DFT results

1. amorphous In-Ga oxide (In:Ga = 1:2), O atom (bonded to 2 In and 2 Ga; 3.08 Å from the defect) at an O vacancy (charge 0; the missing O was bonded to 1 In and 2 Ga; nearest metals In at 1.7 Å, Ga at 1.8 Å, Ga at 2.8 Å, Ga at 3.1 Å and In at 3.3 Å): r2SCAN (remark: such values missed their lab check; a learned potential made the glass; includes a lasting rearrangement of the glass) C_Q(¹⁷O) 5.16 MHz, EFG asymmetry parameter η 0.31
2. the reaction CO* → C* + O* on Ni/Si-terminated NiSi(111) precovered with 8.6 CO per nm², 1.16 nm² cell: rev-vdW-DF2 (remark: not checked against measurements; the layer rearranges into a higher form than its reference, and a lower one may exist; the surface itself rearranges) reaction energy relative to isolated adsorbed species, without coadsorbate interactions -1.26 eV